Calculated properties

With DFT (r2SCAN), we obtain for an O atom (neighbours Ga at 1.85 Å (which has 4 O), In at 2.09 Å (5 O), In at 2.23 Å (5 O); 2.83 Å from the defect) at an O vacancy (charge +2; the missing O was bonded to 3 In and 1 Ga; nearest metals In at 2.2 Å, Ga at 2.2 Å, In at 2.4 Å, In at 2.9 Å and Zn at 3.5 Å) in a-InGaZnO4 (remark: not checked against measurements; a learned potential made the glass; without the cell's charged background, about 0.2 eV higher per unit of positive charge; with the core hole its sign may differ) an initial-state O 1s core-level shift (CLS) from the mean O binding energy in the defect-free film of 0.52 eV and an initial-state chemical shift of the O 1s XPS binding energy from the same atom's defect-free value of 0.31 eV.